Computed values

r²SCAN gives a Ga atom (bonded to 4 O at 1.83 to 1.90 Å) in amorphous InGaZnO4 (defect-free quenched configuration #1) (remark: such values missed their lab check; a learned potential made the glass) a NQCC C_Q for Ga-71 of -15.9 MHz and an electric-field-gradient (EFG) asymmetry η of 0.44.

HSE06 on r²SCAN geometries predicts that a Ga atom (bonded to 5 O; to 4 O without the defect; 3.31 Å from the defect) at interstitial H (charge -1; as H on metal; nearest metals Ga at 1.6 Å, Ga at 2.2 Å, Ga at 2.5 Å, Ga at 2.6 Å and Ga at 3.2 Å) in amorphous Ga2O3 (remark: such values missed their lab check; a learned potential made the glass; usually not the lowest form at this charge; includes a lasting rearrangement of the glass) has a NQCC C_Q for Ga-71 of -15.0 MHz.

HSE06 on r²SCAN geometries gives a Ga atom (bonded to 4 O; to 5 O without the defect; 2.27 Å from the defect) at an O vacancy (charge +2; the missing O was bonded to 2 In, 1 Ga and 1 Zn; nearest metals In at 2.2 Å, Ga at 2.3 Å, In at 2.3 Å, Zn at 2.9 Å and Zn at 3.4 Å) in amorphous In-Ga-Zn oxide (In:Ga:Zn = 2:1:3) (remark: such values missed their lab check; a learned potential made the glass; includes a lasting rearrangement of the glass; the sign means little, as η is near 1) a NQCC C_Q for Ga-71 of -12.7 MHz.